| crystal | space group | system | theory | result |
|---|---|---|---|---|
| ZrMoSe₄ | P6̄m2 | neutral Zr on the Mo site (Zr_Mo), cell size N_atoms = 24 | rVV10 | density of states within about 0.4 eV of the Fermi level 0.505 states/eV per atom |
| Cu₂Al₃ | P3̄m1 | neutral H at an interstitial site (Hᵢ), cell size N_atoms = 30 | DFT-PBEsol | density of states within about 0.4 eV of the Fermi level 0.275 states/eV per atom |
| ordered TiSi₀.₅Ge₀.₅ | Pmmm | Ga substituting for Si (Ga_Si), 12.5% Ga-doped | BLYP | density of states within about 0.4 eV of the Fermi level 0.611 states/eV per atom |
| WTiC₂ | R3̄m | - | DFT (LDA) | density of states within about 0.4 eV of the Fermi level 0.345 states/eV per atom |
| Pt₄Ni₃ | Cm | Ag substituting for Ni (Ag_Ni) (site 2 of 3), 16.7% Ag-doped | DFT-PBE | density of states within about 0.4 eV of the Fermi level 1.361 states/eV per atom; spin polarisation near the Fermi level -37.21 %; net spin moment of the cell 5.063 μB; largest spin moment on one atom 0.723 μB |
| rock-salt ZrN | Fm-3m | - | DFT-PBEsol | density of states within about 0.4 eV of the Fermi level 0.323 states/eV per atom |
| ordered Si₀.₅Sn₀.₅ | Ama2 | neutral H at an interstitial site (Hᵢ), cell size N_atoms = 48 | DFT-PBE | density of states within about 0.4 eV of the Fermi level 0.378 states/eV per atom |
| δ-Al₃Ni₂ | - | - | r²SCAN+rVV10 | density of states within about 0.4 eV of the Fermi level 0.273 states/eV per atom |